First-principles data

1. cubic BaSrAgBi (#216): DFT-LDA lowest optical phonon at the zone centre (negative if imaginary) 52.61 cm⁻¹
2. monoclinic C10H6Tl2F4N4 (#12), pressure: 1 GPa: rVV10 lowest optical phonon at the zone centre (negative if imaginary) 14.76 cm⁻¹
3. rhombohedral AgCu (#166): MEAM (force field) lowest optical phonon at the zone centre (negative if imaginary) 129.3 cm⁻¹
4. Nb3Ru4Cu (I4/mmm): DFT (PBEsol) lowest optical phonon at the zone centre (negative if imaginary) 81.04 cm⁻¹